| Compound | Symmetry | Functional | Remark | Volume [Å³/atom] |
|---|---|---|---|---|
| WC-type HfS | - | PET-OMAD-S (machine-learned potential) | - | 16.6 |
| TiNbGa2As2 | #99 | TPSS | - | 16.9 |
| PtAl3 | #166 | SOGGA | - | 15.4 |
| LiSc2O3H | Immm | DFT-HSE06 | - | 8.6 |
| Co2TaSi3 | #115 | DFT-r2SCAN | - | 13.8 |
| NaSbO2 | #15 | MACE-MPA-0+D3(BJ) (machine-learned potential) | doubtful: it relaxed to a cell whose proportions differ from the given one's by over 8% | 15.1 |
| δ-Pd2Al3 | #164 | EAM (force field) | - | 17.7 |
| Sc3LiAl2 | #123 | DFT (LDA) | - | 18.7 |